Simulation summary

r2SCAN+rVV10 run on polar Pca2₁ phase of ZrO2 with 3.12 cat.% Be and compensating vacancies on 1.56% of O sites, Zr31BeO63 SQS (one configuration), (001) film, in-plane strain -2% biaxial, single domain, long axis labelled 1, polarization axis labelled 3 with its sense taken from the fluorite parent (remark: not checked against measurements; functionals disagree widely) finished: piezoelectric constant d33,f of a clamped film (along its normal) = -5.85 pm/V
DFT (r2SCAN) run on Ca and Hf co-doped wurtzite AlN (8.33% and 8.33% of cation sites, respectively), (0001)-oriented film at +3% biaxial strain, single Al40Ca4Hf4N48 special quasirandom structure, monodomain (remark: the same calculation in r2SCAN+rVV10 missed its lab check) finished: piezoelectric constant d33,f of a clamped film (along its normal) = 11.09 pm/V
r2SCAN+rVV10 run on wz-AlN with a cation-site B concentration of 4.17%, (0001)-oriented film at -3% biaxial strain, single Al46B2N48 special quasirandom structure, monodomain (remark: this method missed its lab check) finished: piezoelectric constant d33,f of a clamped film (along its normal) = 1.93 pm/V
r2SCAN+rVV10 run on polar Pca2₁ phase of HfO2 with 6.25 cat.% Gd and compensating vacancies on 1.56% of O sites, Hf30Gd2O63 SQS (one configuration), (001) film, in-plane strain -2% biaxial, single domain, long axis labelled 1, polarization axis labelled 3 with its sense taken from the fluorite parent (remark: not checked against measurements) finished: piezoelectric constant d33,f of a clamped film (along its normal) = -2.31 pm/V